Calculated properties

At the GGA-PBEsol level, P substituting for Ge (site 3 of 5) in SnGe5Si8 (Imm2) (1 in 10) (remark: doubtful) shows a substitution energy of 0.34 eV.
According to PET-OMat-S (machine-learned potential), Pt substituting for Co (12-fold site) in Co21B6Sn2 (Fm-3m) (1 in 21) has a substitution energy of 0.13 eV.